At the harmonic transition-state theory on rev-vdW-DF2 level, the reaction of adsorbed Zn(C₂H₅)₂ with adsorbed MoF₆ to form adsorbed Zn(C₂H₅)₂F and MoF₅ on Mo(110) (remark: this method missed its lab check on barriers; an adsorbed state has a lower form, perhaps behind a barrier; the path may rise further; only an estimate, as no saddle converged; further bonds break past the saddle) shows a log10 of the forward rate constant in s⁻¹ (200 °C, per site at unit coverages) of 10.9, a log10 of the forward rate constant in s⁻¹ (300 °C, per site at unit coverages) of 11.2 and a log10 of the forward rate constant in s⁻¹ (400 °C, per site at unit coverages) of 11.3.

At the harmonic transition-state theory on RPBE//rev-vdW-DF2 level, the reaction (Cp)* → cyclo[CCHCHCHCH]* + H* on Ru(10-15) shows a log10 of the forward rate constant in s⁻¹ (200 °C) of 7.0, a log10 of the forward rate constant in s⁻¹ (300 °C) of 8.1, a log10 of the forward rate constant in s⁻¹ (400 °C) of 8.8 and a log10 of the backward rate constant in s⁻¹ (300 °C, per site at unit coverages) of 6.7.

At the harmonic transition-state theory on r²SCAN+rVV10//rev-vdW-DF2 level, breakdown of CH₂OH already adsorbed on rhodium (111) into CH₂* and OH* (remark: the same calculation in rev-vdW-DF2 missed its lab check on barriers; the slab's lower magnetic state isn't used) shows a log10 of the forward rate constant in s⁻¹ (200 °C) of 4.0, a log10 of the forward rate constant in s⁻¹ (300 °C) of 5.6, a log10 of the forward rate constant in s⁻¹ (400 °C) of 6.8 and a log10 of the backward rate constant in s⁻¹ (300 °C, per site at unit coverages) of 0.4.